Simulation summary

Experiment gives SnNiRh2 (Fm-3m) a saturation moment per atom of 0.15 μB (L2_1 Heusler, 4.2 K, in 66 kOe field). DFT-LDA predicts that Heusler SnNiRh2 has a net magnetization of 0.21 μB per atom.

DFT (PBEsol) predicts that a film, in (001) orientation, of chromium zirconium sulfide (Cr2ZrS4) (thickness: approx. 11 Å, indexing: ordered cell, substitution: O for outermost S) has a net magnetization of 0.65 μB per atom.

HSE06 hybrid DFT predicts that the (10-11) facet of AlB2-type chromium diboride (space group P6/mmm, No. 191) (3.9 Å slab) has a net magnetization of 0.59 μB per atom.

HISS gives the (101) surface of NdZnAsO (space group P4/nmm) (3.6 Å film) a net magnetization of 0.75 μB per atom.

r2SCAN meta-GGA gives CrNi5 (space group P-62m) a net magnetization of 0.92 μB per atom.

r2SCAN meta-GGA predicts that the (110) surface of MgNbCo2 (space group Fm-3m) (6.3 Å film) has a net magnetization of 0.45 μB per atom.

DFT (PBEsol) gives the (11-20) facet of Rh2Co5 intermetallic (space group R-3m, No. 166) (3.8 Å slab) a net magnetization of 1.52 μB per atom.

DFT (PBEsol) predicts that the (100) surface of CoPtPdNi (space group I-4m2) (7.5 Å film) has a net magnetization of 0.89 μB per atom.

r2SCAN meta-GGA gives the (010) facet of iron titanium silicide (FeTi2Si2) (space group C2/m, No. 12) (7.5 Å slab) a net magnetization of 0.43 μB per atom.

r2SCAN meta-GGA gives the (001) facet of Fe2Co3Pt4 intermetallic (space group C2/m, No. 12) (15.0 Å slab) a net magnetization of 1.57 μB per atom.

DFT (PBEsol) predicts that the (100) facet of uranium vanadium carbide (UVC2) (space group Pnma, No. 62) (11.0 Å slab) has a net magnetization of 0.18 μB per atom.

r2SCAN meta-GGA gives a film, in (110) orientation, of Sc2RuIr intermetallic (around 9 angstroms thick, outermost iridium swapped out for cobalt) a net magnetization of 0.25 μB per atom.